formula & system & functional & remark & result \\
\hline
Si–O bond cleavage in Si(OH)$_2$F-OSiH$_3$ (a cluster model of SiO$_2$) by H$_3$PO$_4$ in aqueous solution & 1 M etchant, no further explicit water, associative path & ωB97M-V/SMD//B3LYP-D4 & this method missed its lab check & ΔE$_{elec}$ of the product complex vs. separated reactants -22.1 kJ mol⁻¹ \\
hydroxylated rutile SnO2(110), with 4.7 terminal OH and 4.7 bridging OH per nm² & reaction O-H* + SiH3(NiPr2) → O-SiH3* + HNiPr2 (first ligand exchange), 1.29 nm² cell & HSE06-D3(BJ)//r²SCAN+rVV10 & not checked against measurements; other bonds change too; sensitive to the slab's thickness; the by-product is still bonded & reaction energy excluding product desorption (separated reactants to adsorbed products) -0.66 eV; energy required to desorb the gaseous product -0.07 eV \\
magnesium- and silicon-codoped wurtzite AlN, with 16.7% and 16.7% of cation sites occupied, respectively & (0001)-oriented film at +2% epitaxial strain, biaxial, one Al$_{32}$Mg$_8$Si$_8$N$_{48}$ special quasirandom structure, uniform switching through the hexagonal layered (h-BN-type) phase & DFT (LDA) & the same calculation in r2SCAN+rVV10 missed its lab check; real films switch at far lower fields & intrinsic coercive field for forward switching, from the steepest slope of the energy path 27.8 MV/cm; intrinsic E$_c$ from the steepest slope of the path (backward) 27.9 MV/cm \\
intermediate of the gas-phase ligand exchange Ru(MeCp)2 + Al(CH3)3 → Ru(MeCp)(CH3) + Al(MeCp)(CH3)2 & spin multiplicity 1, containing both the breaking and the forming bonds & ωB97M-V//ωB97X-D3(BJ) & not checked against measurements & enthalpy relative to the separated reactants at 298 K 128.6 kJ mol⁻¹ \\
amorphous SiO2 of ordinary density, built by bond switching & one NO molecule, at one cell's lowest site, centred 3.2 Å from the nearest atom of the undisturbed glass, closest contact O to O 3.16 Å & rev-vdW-DF2 on r²SCAN+rVV10 geometries & not checked against measurements; the glass is a bond-switching model; the search can miss sites where the gas takes an electron or reacts & insertion energy (from the gas phase, negative when bound) -0.30 eV \\
adsorbate-free Mo (110) facet & intact adsorbed AlHMe2, adsorbate coverage of 0.89 per nm² & r²SCAN on r²SCAN+rVV10 geometries & partly dissociated, with a bond stretched by over 18%; at best metastable, as a reacted form is lower & Φ (with adsorbate) 4.37 eV \\
non-crystalline HfO$_2$ & one triplet O2 molecule, at one cell's bottleneck, in a ring of 4 Hf and 4 O atoms, centred 1.77 Å from the nearest atom of the undisturbed glass, closest contact O to O 2.09 Å & r²SCAN on r²SCAN+rVV10 geometries & not checked against measurements; a learned potential made the glass; the search can miss sites where the gas takes an electron or reacts; for the intact gas, which may also react with the glass; the gas is partly an ion, which semilocal DFT favours; some of the gas's spin passes to the glass; a lower path may be missing & permeation energy barrier ΔE$_{perm}$ (top of the easiest pathway through the glass, with the free gas as zero) 4.47 eV; percolation barrier for diffusion through the glass, measured from the deepest site 3.05 eV \\
inward diffusion of S at the stepped Rh(211) surface & 1.4 S atoms/nm², from its most stable site up to 2.15 Å deep to that 2.15 to 4.3 Å deep & RPBE on rescaled rev-vdW-DF2 geometries & not checked against measurements; a host atom moved far off its site; the saddle leads to a state with a displaced host atom; not the effective barrier, as the route passes a lower minimum that would trap the atom & energy of the saddle point relative to the starting site, without zero-point energy 2.13 eV \\
amorphous In-Ga-Zn-O (In:Ga:Zn = 10:1:1) & O atom (bonded to 2 In and 1 Zn at 1.86 to 2.13 Å), pristine structure from quench run 7 & LAK on r²SCAN geometries & such values missed their lab check; a learned potential made the glass & NQCC C_Q for ¹⁷O 3.10 MHz \\
hydroxylated α-Al2O3(1-102), with 4.1 terminal OH and 4.1 bridging OH per nm² & band of the O-H stretch of hydrogen-bonded OH bonded to three Al (the 3rd highest in wavenumber of 3 such; one mode per cell) at the reacting site after the step O-H* + SiMe3(NMe2) → O-SiMe3* + HNMe2, 1.2 nm² cell & r²SCAN+rVV10 & not checked against measurements; the product may have lower forms & IR band intensity per simulation cell (electric field along the surface normal) 130 km/mol \\
VSi$_2$ (amorphous) & melt-and-quench model, FM starting guess for the moments & DFT-PBEsol & not fully relaxed; a learned potential made the glass & closest V···V contact 2.40 angstrom; V–Si distance of closest approach 2.28 angstrom; closest Si···Si contact 2.30 angstrom \\
HCN* on Si-terminated TaSi$_2$(10$\bar{1}$2) precovered with 7.9 Si*/nm² & lateral cell area: 1.53 nm² & optB88-vdW//rev-vdW-DF2 & the same calculation in rev-vdW-DF2 missed its lab check on clean surfaces & chemisorption or physisorption energy (negative if bound) -1.47 eV; change in adsorption energy relative to the clean surface (positive = weaker binding) 0.56 eV \\
CH$_3$CH(CH$_3$)N* → CH$_3$C(CH$_3$)N* + H* on Al/Cu-terminated θ-CuAl$_2$(101) & - & optB88-vdW//rev-vdW-DF2 & the same calculation in rev-vdW-DF2 missed its lab check & transition-state energy relative to the adsorbed reactant 1.39 eV \\
orthorhombic Hf0.5Zr0.5O2 between TiN(111) electrodes & Ti atom (bonded to 3 N at 2.09 to 2.13 Å and 2 O at 2.11 to 2.27 Å; bonded to the added O; in the electrode's outer plane that the polarization points towards) at interstitial O (1.4 Å outside the electrode's outer plane that the polarization points towards) in a stack & r²SCAN ΔSCF & atoms' shifts narrowly missed their lab check; one small model of the interface; the stack's own moments are left out & ΔBE (Ti 2p, same atom, with defect minus without) 0.20 eV \\
HfO$_2$:Sc,W (12.5 and 6.25 cat%, respectively) in the monoclinic P21/c phase & stress-free, Hf$_{26}$Sc$_4$W$_2$O$_{64}$ SQS supercell, one configuration & r²SCAN+rVV10 & - & ⟨Z*⟩ of Sc 3.98 e; ⟨Z*⟩ of Hf 5.18 e; ⟨Z*⟩ of W 6.63 e; ⟨Z*⟩ of O -2.56 e \\
zinc monoselenide & P dopant on a Se site (P$_{\mathrm{Se}}$), total magnetic moment 1 μB for q = 0 and 0 μB for q = -1 & DD-r²SCAN & such barriers missed their lab check, and real ones can be far lower & classical electron capture barrier at charge 0 from the configuration coordinate diagram 1.16 eV \\